Calculated properties

| Crystal | Space group | Case | Method | Remark | Result |
|---|---|---|---|---|---|
| InSb | F-43m | Sb_In at the (111) intrinsic stacking fault, net charge 0 e | r2SCAN (VASP) | not checked against measurements; the reference site may not be converged; no larger than its uncertainty | change in the fault energy per 1% of sites (of the In sites, estimated for a dilute random solution) -0.8 mJ/m² |
| Ru | Fm-3m | Si_Ru at the (111) intrinsic stacking fault | r2SCAN (VASP) | this method missed its lab check; the reference site may not be converged | Δγ per 1% of sites (dilute random solution estimate) 18.4 mJ/m² |
| AlP | F-43m | In_Al at the (111) intrinsic stacking fault, net charge 0 e | r2SCAN (VASP) | not checked against measurements; no larger than its uncertainty | change in the fault energy per 1% of sites (of the Al sites, estimated for a dilute random solution) 0.0 mJ/m² |
| Cu | Fm-3m | Mg_Cu at the (111) intrinsic stacking fault | DFT-r2SCAN | this method missed its lab check | Δγ per 1% of sites (dilute random solution estimate) -2.7 mJ/m² |
| InAs | F-43m | B on In's site at the intrinsic stacking fault on (111), charge 0 | r2SCAN (VASP) | not checked against measurements; no larger than its uncertainty | change in the fault energy per 1% of sites (of the In sites, estimated for a dilute random solution) 0.0 mJ/m² |
| Au | Fm-3m | Ta_Au at the (111) intrinsic stacking fault | DFT-r2SCAN | this method missed its lab check | Δγ per 1% of sites (dilute random solution estimate) 5.4 mJ/m² |
| GaAs | F-43m | thallium at a substitutional gallium site at the extrinsic stacking fault on the (111) plane, net charge 0 e | r2SCAN (VASP) | not checked against measurements; no larger than its uncertainty | change in the fault energy per 1% of sites (of the Ga sites, estimated for a dilute random solution) -0.2 mJ/m² |
| Zr | P6₃/mmc | substitutional Ge solute on the Zr site at the (0001) deformation fault (I2) | DFT-r2SCAN | this method missed its lab check | Δγ per 1% of sites (dilute random solution estimate) -21.5 mJ/m² |
| Pt | Fm-3m | Zn_Pt at the (111) intrinsic stacking fault | DFT-r2SCAN | this method missed its lab check | Δγ per 1% of sites (dilute random solution estimate) -3.8 mJ/m² |
| Ir | Fm-3m | Cu on Ir's site at the coherent twin boundary on (111) | DFT-r2SCAN | this method missed its lab check | Δγ per 1% of sites (dilute random solution estimate) -6.0 mJ/m² |
| Hf | P63/mmc | La on Hf's site at the I2 stacking fault on (0001) | DFT-r2SCAN | this method missed its lab check | Δγ per 1% of sites (dilute random solution estimate) -11.8 mJ/m² |
| Re | P6₃/mmc | substitutional Rh solute on the Re site at the (0001) deformation fault (I2) | DFT-r2SCAN | this method missed its lab check | Δγ per 1% of sites (dilute random solution estimate) 14.6 mJ/m² |
| Rh | Fm-3m | Ti on Rh's site at the intrinsic stacking fault on (111) | DFT-r2SCAN | this method missed its lab check | Δγ per 1% of sites (dilute random solution estimate) -16.4 mJ/m² |
| Si | Fd-3m | Ge_Si at the (111) intrinsic stacking fault, net charge 0 e | r2SCAN (VASP) | not checked against measurements; no larger than its uncertainty | Δγ per 1% of sites (dilute random solution estimate) 0.0 mJ/m² |
| Ag | Fm-3m | Si_Ag at the (111) intrinsic stacking fault | r2SCAN (VASP) | this method missed its lab check | Δγ per 1% of sites (dilute random solution estimate) -2.0 mJ/m² |
| Al | Fm-3m | Ag on Al's site at the intrinsic stacking fault on (111) | r2SCAN (VASP) | this method missed its lab check | Δγ per 1% of sites (dilute random solution estimate) 2.5 mJ/m² |
| Os | P6₃/mmc | substitutional Ga solute on the Os site at the (0001) deformation fault (I2) | DFT-r2SCAN | this method missed its lab check; the reference site may not be converged | Δγ per 1% of sites (dilute random solution estimate) -34.3 mJ/m² |
| Ti | P6₃/mmc | substitutional Re solute on the Ti site at the (0001) deformation fault (I2) | DFT-r2SCAN | this method missed its lab check; a lower structure may be missing | Δγ per 1% of sites (dilute random solution estimate) -15.4 mJ/m² |
| Ge | Fd-3m | Si on Ge's site at the intrinsic stacking fault on (111), charge 0 | r2SCAN (VASP) | not checked against measurements; no larger than its uncertainty | Δγ per 1% of sites (dilute random solution estimate) -0.2 mJ/m² |
| InP | F-43m | Ga on In's site at the intrinsic stacking fault on (111), charge 0 | r2SCAN (VASP) | not checked against measurements; no larger than its uncertainty | change in the fault energy per 1% of sites (of the In sites, estimated for a dilute random solution) 0.2 mJ/m² |